First-principles data

| formula | space group | theory | result |
|---|---|---|---|
| orthorhombic NaGa$_{2}$PTe$_{2}$ | Amm2 | HSEsol | calculated minimum direct band gap 0.91 eV; ρ$_{calc}$ 4.69 g/cc |
| monoclinic Rb$_{2}$O | P2$_{1}$/c | HSE06 | calculated minimum direct band gap 2.46 eV |
| trigonal AgYTe$_{2}$ | P3m1 | HSE06 | calculated minimum direct band gap 2.44 eV |
| tetragonal Sr$_{2}$AlWO$_{6}$ | I4/mmm | r2SCAN+U | calculated minimum direct band gap 1.16 eV |